DFT results

[an estimate of Eu²⁺'s light (r2SCAN+U ΔSCF and a learned potential's force constants, scaled to measurement)] Sr₃(BO₃)₂ (space group C2/m): estimated Eu²⁺ 5d–4f emission energy = 1.49 eV
[an estimate of Eu²⁺'s light (r2SCAN+U ΔSCF and a learned potential's force constants, scaled to measurement)] triclinic CaSi₂O₅: estimated Eu²⁺ 5d–4f emission energy = 2.60 eV